compound & case & theory & remark & result \\
\hline
surface reaction MoO(HCl)(NH)Cl3(ads) → MoO(NH)Cl3(ads) + HCl(ads) on Mo/N-terminated β-Mo2N(001) & - & rev-vdW-DF2 & this method missed its lab check; no saddle, as the path falls straight to the products; the top lies below the separated reactants or products & barrier along the proposed path, relative to the adsorbed reactant -0.01 eV \\
Pd cluster with 3 atoms on Ta(110) & most favorable adsorption geometry found, cluster unreacted with the surface & PBEsol & the same calculation in r2SCAN+rVV10 missed its lab check & Eb = [n E_adatom/slab − E_cluster/slab − (n − 1) E_slab]/n 0.05 eV; reaction energy for cluster(N) → cluster(N−1) + isolated adatom, all adsorbed 0.11 eV; formation energy per atom with respect to bulk metal -0.98 eV; E_bind per atom, free-atom reference (positive = stable) 5.42 eV \\
amorphous In-Ga-Zn-O (In:Ga:Zn = 4:1:1) & In atom (neighbours O at 2.05, 2.06, 2.13, 2.24 and 2.55 Å; nearest metal In at 3.40 Å; 2.56 Å from the defect) at interstitial H (charge 0; as H on metal; nearest metals In at 2.2 Å, In at 2.6 Å, Ga at 2.6 Å, In at 2.7 Å and In at 3.0 Å) & r²SCAN & a learned potential made the glass; the structure isn't a minimum in HSE06; this method's Ga and In couplings were 30 to 70% too small in two measured radicals; the isotropic part lacks core polarization; this form is never the stable one in HSE06 & isotropic ¹¹⁵In HFCC -93.9 MHz; A_min(¹¹⁵In) (hyperfine principal value of smallest magnitude) -90.7 MHz; ¹¹⁵In hyperfine interaction along the principal axis of second-strongest coupling -95.2 MHz; ¹¹⁵In hyperfine interaction along the principal axis of strongest coupling -95.6 MHz \\
amorphous In-Zn oxide (In:Zn = 1:3) & O atom (bonded to 2 In and 2 Zn; 2.85 Å from the defect) at interstitial H (charge -1; as H on metal; nearest metals Zn at 1.6 Å, Zn at 1.9 Å, In at 2.9 Å, Zn at 3.0 Å and Zn at 3.0 Å) & r²SCAN & not checked against measurements; a learned potential made the glass; usually not the lowest form at this charge; without the cell's charged background, about 0.2 eV higher per unit of positive charge; with the core hole its sign may differ & O 1s BE shift (initial state only) vs. mean O BE of the defect-free film 0.28 eV; defect-induced initial-state shift in the O 1s binding energy of the same atom 0.14 eV \\
BBB adsorbed on Al/Ir-terminated IrAl(110) & - & rev-vdW-DF2 & - & smallest bond length between B of the adsorbate and Ir of the surface 1.96 Å; smallest bond length between B of the adsorbate and Al of the surface 2.28 Å; r_max(B–B), adsorbate-internal bonds 1.62 Å \\
the reaction CH3C(C)C* → CH3CC* + C* on Ir(111) & - & rev-vdW-DF2 & - & C···C distance in the TS, breaking bond 2.18 Å; imaginary frequency of the transition state (magnitude, rigid slab) 342 1/cm; q_Bader(ads) at the TS -0.67 e; ZPE correction to Ea,fwd -0.08 eV \\
clean Cu(111) & ordered monolayer of the phosphonic acid C11H23O3P (R-PO(OH)2 → RPO3H* + ½ H2, R = undec-10-enyl) & BEEF-vdW on rev-vdW-DF2 geometries & this kind of calculation missed its lab check & molecular areal density of lowest energy per molecule (candidates 3.64, 4.55 and 5.21) 4.55 molecules/nm² \\
gaseous PEt2 & name: diethylphosphorus & binary-encounter-Bethe (BEB) theory on Hartree-Fock orbitals with an ωB97M-V threshold & not checked against measurements & electron-impact ionisation rate coefficient for Maxwellian electrons at kT = 2 eV 6e-16 m³/s; electron-impact ionisation rate coefficient for Maxwellian electrons at kT = 3 eV 3.9e-15 m³/s; electron-impact ionisation rate coefficient for Maxwellian electrons at kT = 5 eV 2.2e-14 m³/s; electron-impact ionisation rate coefficient for Maxwellian electrons at kT = 10 eV 1.1e-13 m³/s \\